DFT results

At the r2SCAN+U+rVV10 level, VF3·2H2O (P2_1/c) shows an elastic constant (C11) of 39.8 GPa, an elastic constant (C12) of 16.6 GPa, an elastic constant (C13) of 24.6 GPa, an elastic constant (C22) of 69.3 GPa, an elastic constant (C23) of 7.6 GPa and an elastic constant (C33) of 85.6 GPa.

According to r2SCAN, K3LiSiO4 (P2_1/c) has an elastic constant (C11) of 74.0 GPa, an elastic constant (C12) of 10.5 GPa, an elastic constant (C13) of 39.1 GPa, an elastic constant (C22) of 82.7 GPa, an elastic constant (C23) of 14.3 GPa and an elastic constant (C33) of 84.9 GPa.

According to r2SCAN, Y4CoPd3 (Pmm2) has an elastic constant (C11) of 100 GPa, an elastic constant (C12) of 69.9 GPa, an elastic constant (C13) of 51.9 GPa, an elastic constant (C22) of 111 GPa, an elastic constant (C23) of 78.6 GPa and an elastic constant (C33) of 126 GPa.

According to r2SCAN, Zr3CoIn (C2/m) has an elastic constant (C46) of 3.2 GPa.

According to r2SCAN, La6Zn5Ga (Cmmm) has an elastic constant (C11) of 92.6 GPa, an elastic constant (C12) of 18.6 GPa, an elastic constant (C13) of 38.0 GPa, an elastic constant (C22) of 92.3 GPa, an elastic constant (C23) of 37.4 GPa and an elastic constant (C33) of 73.6 GPa.

According to r2SCAN+rVV10, InGaSeS2 (Cmc2_1) has an elastic constant (C11) of 106 GPa, an elastic constant (C12) of 19.8 GPa, an elastic constant (C13) of 30.6 GPa, an elastic constant (C22) of 38.7 GPa, an elastic constant (C23) of 13.4 GPa and an elastic constant (C33) of 125 GPa.

According to r2SCAN, NH4Zn4(NH3)(PO4)3 (P-1) has an elastic constant (C45) of 0.3 GPa, an elastic constant (C46) of 0.4 GPa and an elastic constant (C56) of 2.3 GPa.

According to r2SCAN, Ca5Mg4 (C2/m) has an elastic constant (C46) of -4.8 GPa.

At the r2SCAN level, La3Ru2Zn4 (C2/m) shows an elastic constant (C46) of 7.4 GPa.

According to r2SCAN+U, Ca(VO)2(PO4)2·4H2O (P1) has an elastic constant (C24) of 0.8 GPa, an elastic constant (C25) of 2.2 GPa, an elastic constant (C26) of -0.5 GPa, an elastic constant (C34) of -2.8 GPa, an elastic constant (C35) of -3.3 GPa and an elastic constant (C36) of 1.2 GPa.

According to r2SCAN, CrFe6Al5 (Cmmm) has an elastic constant (C11) of 257 GPa, an elastic constant (C12) of -26.5 GPa, an elastic constant (C13) of 81.7 GPa, an elastic constant (C22) of 258 GPa, an elastic constant (C23) of 84.9 GPa and an elastic constant (C33) of 213 GPa.

According to r2SCAN, ZrAgZn (P6_3/mmc) has an elastic constant (C11) of 212 GPa, an elastic constant (C12) of 76.5 GPa, an elastic constant (C13) of 65.1 GPa, an elastic constant (C33) of 168 GPa and an elastic constant (C44) of 22.6 GPa.

According to r2SCAN, CaPtAg (Imma) has an elastic constant (C11) of 150 GPa, an elastic constant (C12) of 59.5 GPa, an elastic constant (C13) of 89.2 GPa, an elastic constant (C22) of 176 GPa, an elastic constant (C23) of 76.4 GPa and an elastic constant (C33) of 142 GPa.

At the r2SCAN level, BaCuMgSe3 (Cmcm) shows an elastic constant (C11) of 90.5 GPa, an elastic constant (C12) of 42.3 GPa, an elastic constant (C13) of 21.6 GPa, an elastic constant (C22) of 53.6 GPa, an elastic constant (C23) of 35.2 GPa and an elastic constant (C33) of 77.7 GPa.

At the r2SCAN+U level, Fe4OF6 (P4_2/nmc) shows an elastic constant (C11) of 169 GPa, an elastic constant (C12) of 117 GPa, an elastic constant (C13) of 87.7 GPa, an elastic constant (C33) of 206 GPa, an elastic constant (C44) of 31.7 GPa and an elastic constant (C66) of 51.0 GPa.

According to r2SCAN, HfTi5C3 (C2/m) has an elastic constant (C44) of 92.6 GPa, an elastic constant (C55) of 133 GPa, an elastic constant (C66) of 93.3 GPa, an elastic constant (C15) of -3.2 GPa, an elastic constant (C25) of 12.6 GPa and an elastic constant (C35) of 5.1 GPa.